Computed values

Calculations on the etch step H(g) → H (on the site's own C), with the surface's Si-C (the named bond) parted, which frees CH4 (the first reaction of H• near the C-Si back bond of (*Si)CH3; once the site has reacted with 2 H2) on 4H-SiC(000-1) slab whose top-layer C atoms are each capped with a single H (A_cell = 0.98 nm²) with r2SCAN+rVV10 (remark: on the hexagonally stacked one of this polytype's two terraces) yield a C-H distance at the transition state (a bond that the reaction forms) of 1.73 Å and a lower limit of the transition-state imaginary vibrational frequency of 937 cm⁻¹.